{"formula": "B at the Mo(110)/β-Si₃N₄(0001) coincidence interface", "case": "one impurity atom per 1.05 nm², near-coincidence match of 15:2 surface cells, in-plane rotation 19.5°, misfit accommodated by straining Si₃N₄ 3.6% and 1.5%", "xc": "RPBE", "remark": "not checked against measurements; an idealized interface, with no sites tried inside the Si3N4", "segregation energy from an interstitial site in bulk Mo (negative if bound) (most stable site) [eV]": -1.83}